{"compound": "a free-standing (100) film of 8 cation layers cut from antipolar orthorhombic (Pbca) ZrO2", "system": "indexed on a 10.1 × 5.3 × 5.1 Å cell, bare", "method": "r2SCAN+rVV10", "remark": "not checked against measurements", "average bond distance in metal layer 1 counting inward from the surface (mean of top and bottom) [Å]": 2.088, "average bond distance in metal layer 2 counting inward from the surface (mean of top and bottom) [Å]": 2.147, "average bond distance in metal layer 3 counting inward from the surface (mean of top and bottom) [Å]": 2.154, "average bond distance in metal layer 4 counting inward from the surface (mean of top and bottom) [Å]": 2.151}
{"compound": "free-standing HfO2(111) (rhombohedral R3 parent phase, thickness of 5 cation layers)", "system": "indexed on a 5.1 × 5.1 × 5.1 Å cell, with 2 H2O taken up on each face per 44 Å² cell, faces named by its polarization as cut", "method": "r2SCAN+rVV10", "remark": "not checked against measurements; the film left that phase as it relaxed, and what it became depends on the search", "mean cation–anion bond length in cation layer 1 (numbered from the positively polarized face) [Å]": 2.100, "mean cation–anion bond length in cation layer 2 (numbered from the positively polarized face) [Å]": 2.099, "mean cation–anion bond length in cation layer 3 (numbered from the positively polarized face) [Å]": 2.102, "mean cation–anion bond length in cation layer 4 (numbered from the positively polarized face) [Å]": 2.099, "mean cation–anion bond length in cation layer 5 (numbered from the positively polarized face) [Å]": 2.100}